DFT results

formula & symmetry & functional & result \\
\hline
Ba6Se5S & C2/m, no. 12 & r2SCAN+rVV10 & electrons per atom (filled shells, Ba 5p) 6.0; band centre from the valence band top (filled shells, Ba 5p) -11.87 eV; electrons per atom (filled shells, Se 4p) 5.5; band centre from the valence band top (filled shells, Se 4p) -0.81 eV; electrons per atom (filled shells, S 3p) 5.5; band centre from the valence band top (filled shells, S 3p) -0.97 eV \\
RhLa4Se3 & Cmmm, no. 65 & r2SCAN+rVV10 & electrons per atom (filled shells, La 5d) 2.0; band centre from the Fermi level (filled shells, La 5d) -2.77 eV; electrons per atom (filled shells, La 4f) 0.2; band centre from the Fermi level (filled shells, La 4f) -2.39 eV; electrons per atom (filled shells, Rh 4d) 8.3; band centre from the Fermi level (filled shells, Rh 4d) -2.41 eV \\
Sn5Zn4Rb6S17 & I-4m2, no. 119 & r2SCAN+rVV10 & electrons per atom (filled shells, Rb 4p) 6.0; band centre from the valence band top (filled shells, Rb 4p) -9.67 eV; electrons per atom (filled shells, Zn 3d) 10; band centre from the valence band top (filled shells, Zn 3d) -5.68 eV; electrons per atom (filled shells, Sn 5s) 1.2; band centre from the valence band top (filled shells, Sn 5s) -8.04 eV \\
Cu5Pd6Zr & Cmmm, no. 65 & DFT-r2SCAN & electrons per atom (filled shells, Zr 4d) 2.8; band centre from the Fermi level (filled shells, Zr 4d) -3.44 eV; electrons per atom (filled shells, Pd 4d) 9.4; band centre from the Fermi level (filled shells, Pd 4d) -3.12 eV; electrons per atom (filled shells, Cu 3d) 9.8; band centre from the Fermi level (filled shells, Cu 3d) -2.38 eV \\
TiNbCAs & P-6m2 & DFT-r2SCAN & electrons per atom (filled shells, Ti 3d) 2.8; band centre from the Fermi level (filled shells, Ti 3d) -2.68 eV; electrons per atom (filled shells, Nb 4d) 4.1; electrons per atom (filled shells, C 2p) 3.3; band centre from the Fermi level (filled shells, C 2p) -3.88 eV; electrons per atom (filled shells, As 4s) 1.5 \\
C16H12CdN10O6 & P-1, no. 2 & r2SCAN+rVV10 & electrons per atom (filled shells, Cd 4d) 9.9; band centre from the valence band top (filled shells, Cd 4d) -6.24 eV; electrons per atom (filled shells, C 2p) 2.6; band centre from the valence band top (filled shells, C 2p) -4.75 eV; electrons per atom (filled shells, O 2p) 4.4; band centre from the valence band top (filled shells, O 2p) -3.20 eV \\
C9H9BrN2O4 & P-1, no. 2 & r2SCAN+rVV10 & electrons per atom (filled shells, N 2p) 3.8; band centre from the valence band top (filled shells, N 2p) -6.00 eV; electrons per atom (filled shells, Br 4p) 5.0; band centre from the valence band top (filled shells, Br 4p) -2.62 eV \\
MoV2K3O8 & P-3m1, no. 164 & r2SCAN+U & electrons per atom (filled shells, O 2p) 4.9; band centre from the valence band top (filled shells, O 2p) -3.52 eV \\